Computed values

According to DD-r2SCAN, a Cr substitutional on Hf in monoclinic hafnium dioxide [P2_1/c, monoclinic] (spin magnetic moments of 1 and 2 μB in charge states +1 and 0, respectively) has a mass-weighted displacement ΔQ between the charge states (+1/0) of 3.17 amu^½ Å and a largest displacement of an atom between the charge states (+1/0) of 0.22 Å.